| crystal | space group | theory | result |
|---|---|---|---|
| Hf2Fe3Ge | P6_3/mmc | DFT-r2SCAN | magnitude of the spin contribution to the hafnium magnetic moment in the presence of SOC 0.49 μB; magnitude of the spin contribution to the iron magnetic moment in the presence of SOC 2.19 μB; net spin moment with SOC 4.61 μB per formula unit |
| Ce2CmO6 | P-3m1 | DFT-r2SCAN | Cm spin moment magnitude (with SOC) 5.60 μB; net spin moment with SOC 5.81 μB per formula unit |
| Tl2Ac2PaS6 | C2/m | r²SCAN+rVV10 | magnitude of the spin contribution to the protactinium magnetic moment in the presence of SOC 0.82 μB; net spin moment with SOC 0.93 μB per formula unit |
| Rb3Li2HgF9 | P-3m1 | DFT-r2SCAN | magnitude of the spin contribution to the mercury magnetic moment in the presence of SOC 0.55 μB |
| AgCd2PuO6 | R3 | r²SCAN+U | magnitude of the spin contribution to the plutonium magnetic moment in the presence of SOC 1.32 μB |
| Ba3NpP2N6 | P-3m1 | DFT-r2SCAN | magnitude of the spin contribution to the neptunium magnetic moment in the presence of SOC 1.31 μB |
| Sr2Eu2Sb2O | I4/mmm | r²SCAN+rVV10 | magnitude of the spin contribution to the europium magnetic moment in the presence of SOC 6.61 μB; net spin moment with SOC 13.96 μB per formula unit |
| Tl3MnPu2Te6 | C2/m | r²SCAN+rVV10 | magnitude of the spin contribution to the manganese magnetic moment in the presence of SOC 4.40 μB; magnitude of the spin contribution to the plutonium magnetic moment in the presence of SOC 4.64 μB; net spin moment with SOC 13.82 μB per formula unit |
| K4Y3PaTe8 | R-3m | r²SCAN+rVV10 | magnitude of the spin contribution to the protactinium magnetic moment in the presence of SOC 1.30 μB |
| BiNiIO6 | P-31c | DFT-r2SCAN | magnitude of the spin contribution to the nickel magnetic moment in the presence of SOC 1.63 μB |
| TiTcCoSn | F-43m | DFT-r2SCAN | magnitude of the spin contribution to the cobalt magnetic moment in the presence of SOC 0.51 μB |
| TaFeRhIr | I-4m2 | DFT-r2SCAN | magnitude of the spin contribution to the iron magnetic moment in the presence of SOC 3.05 μB |
| V5CoIr4 | P4/mmm | DFT-r2SCAN | magnitude of the spin contribution to the cobalt magnetic moment in the presence of SOC 1.53 μB; net spin moment with SOC 1.77 μB per formula unit |
| Cu2PtO5 | C2/c | r²SCAN+U | magnitude of the spin contribution to the platinum magnetic moment in the presence of SOC 0.24 μB |
| Pt3CrO8 | P6_3mc | DFT-r2SCAN | magnitude of the spin contribution to the chromium magnetic moment in the presence of SOC 2.03 μB; net spin moment with SOC 2.03 μB per formula unit |
| Hf2TiZnN | P4/mmm | DFT-r2SCAN | magnitude of the spin contribution to the titanium magnetic moment in the presence of SOC 0.33 μB |